When the (11-20) facet of In3As2Sb (P3m1) (4.4 Å slab) is calculated with PBE+D3 (remark: doubtful: it includes the strain energy of another functional's geometry), the surface energy is 0.46 J/m2. We ran DFT-PBEsol on the (010) surface of SbPO4 (P21/m) (18.2 Å film) and found that its surface energy is 0.18 J/m2. When the (100) surface of TiNiSi2 (Pmn21) (9.5 Å film) is calculated with PET-OMat-S (machine-learned potential), the surface energy is 1.39 J/m2. We ran LAK on the (100) surface of stishovite (SiO2) (P42/mnm) (10.5 Å film) (remark: doubtful: it includes the strain energy of another functional's geometry) and found that its surface energy is 1.27 J/m2. In the lab, SiO2 (phase not stated) shows a mean surface energy of 0.3 J/m². When the (010) surface of GaAl3S6 (Cm) (7.2 Å film) is calculated with DFT-PBEsol, the surface energy is 0.55 J/m2. We ran DFT-PBE on the (100) surface of HfGeO4 (I-4m2) (5.7 Å film) (remark: doubtful: it includes the strain energy of another functional's geometry) and found that its surface energy is 0.80 J/m2. When the (110) facet of PtCuAl4 intermetallic (Cmme) (6.6 Å slab) is calculated with r2SCAN+rVV10 (remark: doubtful: it includes the strain energy of another functional's geometry), the surface energy is 1.37 J/m2. When the (001) facet of gallium niobium silicide GaNbSi2 (P2_1) (5.0 Å slab) is calculated with MACE-MPA-0 (machine-learned potential), the surface energy is 0.82 J/m2. When the (100) facet of indium gallium arsenide In2GaAs3 (I-4m2) (6.2 Å slab) is calculated with PET-MAD-S 1.6 (machine-learned potential), the surface energy is 0.65 J/m2. We ran PET-OMat-S (machine-learned potential) on the (010) surface of orthorhombic CaCl2 (Pnnm) (9.7 Å film) and found that its surface energy is 0.24 J/m2. When the (100) facet of lutetium ruthenium silicide LuRu2Si2 (I4/mmm) (8.3 Å slab) is calculated with DFT-r2SCAN, the surface energy is 2.42 J/m2. We ran PET-OMAD-S (machine-learned potential) on the (111) facet of cuprite (Cu2O) (10.0 Å slab) and found that its surface energy is 0.85 J/m2.